Simulation summary

1. interstitial H near the Si4O5N2/Si(001) interface, 5.5 Å from interface 1 into the Si, q = +1: bonded to 2 Si, q = -1: bonded to 1 Si: r2SCAN (remark: one site in one model; its depth differs with its charge; the same calculation in HSE06 missed its lab check) U_eff (q = 0) 0.02 eV
2. adsorbate-free Ru(0001), band of the Mo-O stretch of O bonded to Mo and Ru (one mode per cell) at the reacting site after the step MoO2Cl2 → MoOCl2* + O*, slab model with a cell area of 1.0 nm²: PBEsol (remark: not checked against measurements; the product may have lower forms) absolute IR intensity A per cell (E-field perpendicular to the surface) 0.6 km/mol
3. underdense amorphous InGaZnO4 of density 5.24 g/cm³, Ga atom (neighbours O at 1.84, 1.85 and 1.94 Å; H at 1.58 Å; nearest metal Ga at 3.02 Å; 1.58 Å from the defect) at an O vacancy holding one H (charge -1; as H on metal; the missing O was bonded to 2 Ga and 1 Zn; nearest metals Ga at 1.8 Å, Zn at 2.0 Å, Ga at 2.8 Å, Zn at 3.1 Å and Zn at 3.6 Å): LAK ΔSCF on r2SCAN geometries (remark: not checked against measurements; a learned potential made the glass; it may ionize in a larger cell; metals trap two of the electrons, and in HSE06 such forms are almost never as stable as charge +1; without the cell's charged background, about 0.2 eV higher per unit of positive charge) Ga 2p XPS binding energy shift vs. the mean over Ga atoms in the defect-free film 0.24 eV
4. one Cu atom adsorbed on Co(0001) containing 25 at.% Cu in the topmost layer: RPBE (remark: the added element's arrangement is assumed) minimum adatom–Co distance at the TS of the lowest-barrier hop 2.33 Å, transition-state height above the clean surface's topmost atom, for the lowest-barrier hop 1.82 Å, net Bader charge at the saddle point of the lowest-energy hopping path 0.02 e, unsigned Hirshfeld spin moment of the adatom in the transition state for the easiest hop 0.03 μB
5. TiSi (Pnma), diffusion of interstitial hydrogen, top of the minimum-energy path for diffusion along [010], 1 Si and 2 Ti in the coordination shell of H: r2SCAN (remark: rough, from a coarse k-mesh) defect relaxation volume 2.7 Å3
6. 3C-SiC (F-43m), Be_Si, ground-state configuration in each charge state: HSE06 (remark: not checked against measurements) Ω_rel for q = -2 with EF at the valence-band maximum -0.3 Å3, V_rel (q = -2, EF = CBM) 0.5 Å3, linear strain dependence of the formation energy under in-plane biaxial tension on (001), defect charge -2, Fermi level pinned at the valence band edge 7 meV/%, strain derivative of the defect formation energy under uniaxial tension along [110], charge state -2, Fermi level at the VBM 3 meV/%
7. surface-bound atomic fluorine on molybdenum (110), F areal density 1.8 nm⁻², minimum-energy site: r2SCAN+rVV10 on rescaled rev-vdW-DF2 geometries (remark: the same calculation in rev-vdW-DF2 missed its lab check on pure metals) adsorption energy (F taken from gaseous HF minus ½ H2, negative if exothermic) -1.54 eV
8. bare TiN(100), (cyclopentadienyl)tris(dimethylamido)hafnium adsorbed, 1.16 nm² cell: r2SCAN+rVV10 (remark: crowded by its periodic images) d_min(Hf_molecule–N_surface) 2.29 Å, d_min(N_molecule–Ti_surface) 2.27 Å, largest Hf-N bond stretch on adsorption 13 %, Bader charge of the adsorbate -0.29 e
9. rocksalt MgO, V_Mg–F_O, charge -1, atom: Mg with 5 O at 2.02 to 2.14 Å and 1 F at 2.18 Å, 2.2 Å from the defect: PBEsol ΔSCF on r2SCAN geometries (remark: such values missed their lab check, which had only other elements; the frozen core may make Mg's shifts 10 to 20% too large) EB(Mg 2p) − EB(Mg 2p, perfect crystal) 0.00 eV
10. hydroxylated m-HfO2(-111) with terminal and bridging OH coverages of 2.3 and 2.3 nm⁻², surface O atom (bonded to Mo of the adsorbate; accepting an H bond from O; 0.7 Å above the adsorbate-free surface's top heavy atom) beside the adsorbed product of the step O-H* + MoOCl4 → O-MoOCl3* + HCl, θ = 0.76 nm⁻²: r2SCAN on r2SCAN+rVV10 geometries (remark: the product may have lower forms) initial-state Bader charge of O (no core hole) -0.85 e, Bader charge on O in the core-hole state, including the charge of the hole -0.59 e
11. non-crystalline TiO2 with 4.1 surface OH groups per square nanometer, reaction O-H* + TiCl4 → O-TiCl3* + HCl at a full inhibitor layer of bis(dimethylamino)dimethylsilane (bound by SiMe2(NMe2)2 + H* → SiC4H12N* + C2H7N; 2.0 per nm²), less one molecule per cell,, surface cell area 1.46 nm², p = 10 Pa: transition-state theory on optB88-vdW//r2SCAN+rVV10 (remark: not checked against measurements; one patch of a glass that a learned potential made; with estimated vibrations) activation energy for reaction out of the adsorbed state from the Arrhenius equation at 250 °C 0.54 eV, log10 of the first-order rate constant for reaction of the adsorbed species, in s⁻¹, at 250 °C 7.9, log10 of the rate constant of the reverse reaction in s⁻¹ at 250 °C 7.7, Ea for desorption of the gaseous product (Arrhenius, 250 °C) 0.43 eV, log10 k in s⁻¹ for the product desorption step at 250 °C 11.0, log10 of the fraction of impinging molecules that react at 250 °C 0.0
12. the gas-phase ligand exchange SiH(CH3)3 + AlCl3 → SiHCl(CH3)2 + Al(CH3)Cl2: transition-state theory with Eckart tunneling on PBE0-D3(BJ)//ωB97X-D3(BJ) (remark: not checked against measurements) log10 of the high-pressure-limit rate constant (cm³ molecule⁻¹ s⁻¹) at 100 °C -28.7, log10 of the high-pressure-limit rate constant (cm³ molecule⁻¹ s⁻¹) at 200 °C -25.7, log10 of the high-pressure-limit rate constant (cm³ molecule⁻¹ s⁻¹) at 300 °C -23.8, log10 of the high-pressure-limit rate constant (cm³ molecule⁻¹ s⁻¹) at 400 °C -22.4